{"compound": "zinc blende Si0.5Ge0.5", "system": "(001) plane strained biaxially by +1.5%, remaining dimensions unchanged", "method": "GW (G0W0@PBE)", "calculated E_g^dir [eV]": 1.738}